Computed values

Crystal & Symmetry & Method & Shear modulus (VRH average) [GPa] & E$_{VRH}$ [GPa] & C11 [GPa] & C12 [GPa] & C13 [GPa] & C33 [GPa] \\
\hline
Si3GeSn2 & P3m1 & SevenNet-l3i5 (machine-learned potential) & 27.41 & 71.56 & 103.8 & 48.04 & 38.61 & 94.97 \\